First-principles data

With DFT (r2SCAN), we obtain for a Ga atom (bonded to 4 O; 3.60 Å from the defect) at an O vacancy holding one H (charge -1; as H on metal; the missing O was bonded to 2 Ga and 1 Zn; nearest metals Ga at 1.3 Å, Ga at 1.7 Å, Zn at 2.1 Å, Ga at 3.0 Å and Ga at 3.5 Å) in amorphous indium gallium zinc oxide with an atomic ratio of In:Ga:Zn = 1:4:1 (remark: such values missed their lab check; a learned potential made the glass; metals trap two of the electrons, and in HSE06 such forms are almost never as stable as charge +1) a quadrupole interaction constant C_Q of the ⁷¹Ga nucleus of 20.0 MHz and an asymmetry parameter of the nuclear quadrupole interaction of 0.89.
Calculations on a Ru atom (bonded to 7 C) of intact adsorbed tricarbonyl(1,3-cyclohexadiene)ruthenium on hydroxylated monoclinic ZrO2 (-111) facet with 4.5 μ-OH groups per nm² (coverage 0.75 per nm²) with r²SCAN ΔSCF on r²SCAN+rVV10 geometries (remark: its lab check passed, but had no case like this; its calibration, in a metal, may not carry over; less sure for a transition metal in a compound) yield a binding energy Eb of the ruthenium 3d5/2 level with respect to the vacuum level of the surface without adsorbates (calibrated to one measured line) of 286.97 eV.